First-principles data

Calculations on the Si/Ti-terminated (131) surface of C54-structured TiSi2 containing one Ni-on-Si point defect at a depth of 2.8 Å (shortest axis a, longest axis c) with rev-vdW-DF2 yield a height of the nickel atom over the uppermost atoms of the pristine surface of -2.86 Å, an off-centre displacement of the nickel atom of 0.07 Å, a Ni–Si NN distance of 2.36 Å, a Ni–Ti NN distance of 2.60 Å, a Bader charge on Ni of -0.60 e and a maximum atomic displacement d_max in the host of 0.32 Å.